* CdAg2GeS2Se2 (Fmm2): r2SCAN CBM effective mass 0.10 m_e
* RbKLi2Se2 (P4mm): PBEsol+D3(BJ) elastic modulus C13 20.11 GPa, elastic modulus C33 48.19 GPa, elastic modulus C44 9.32 GPa, Poisson's ratio (Hill) 0.278, longitudinal wave speed cL in a polycrystal 3.777 km/s, vt (polycrystal) 2.095 km/s
* AgK3O2 (Ibam): optB88-vdW (remark: doubtful: it includes the strain energy of another functional's geometry) E_f -1.18 eV/atom
* HfO2 (P42/nmc), -1.5% biaxial strain in the (110) plane: PET-OMAD-S (machine-learned potential) average κL at 300 K 5.362 W/mK, 300 K lattice thermal conductivity (LTC) transverse to the c axis 5.915 W/mK, c-axis phonon thermal conductivity κph at T = 300 K 4.256 W/mK, direction-averaged lattice contribution to the thermal conductivity at 300 K with every element isotopically pure 5.368 W/mK; vs measured: unstrained HfO2 (monoclinic, P21/c): thermal conductivity 1.14 W/(m K); unstrained HfO2 (phase not stated): thermal conductivity 1.14 W/(m K) (298 to 698 K)